Calculated properties

According to r²SCAN+D4, SrHOI in P63mc, no. 186 has a formation energy of -2.1 eV per atom. According to SevenNet-l3i5 (machine-learned potential), Sn2Ge2Si3C in Pm, no. 6 has a formation energy of 0.4 eV per atom. According to r2SCAN, Ca3Sn in P63/mmc has a formation energy of -0.5 eV per atom. At the rev-vdW-DF2 level, ordered Ta0.25Nb0.75Se0.25S2.75 in Pm, no. 6 shows a formation energy of -1.0 eV per atom. According to r2SCAN, FrNa2Li3P2 in R-3m, no. 166 has a formation energy of -0.5 eV per atom. According to PET-OMat-S (machine-learned potential), ordered ZnSn0.5Si0.5As2 in I-42m, no. 121 has a formation energy of -0.2 eV per atom. At the MACE-MPA-0 (machine-learned potential) level, Ta5Ru in C2/m, no. 12 shows a formation energy of -0.2 eV per atom. At the PET-OMAD-S (machine-learned potential) level, RhSb3S8 in R-3m, no. 166 (remark: doubtful: it includes the strain energy of another functional's geometry) shows a formation energy of -0.3 eV per atom.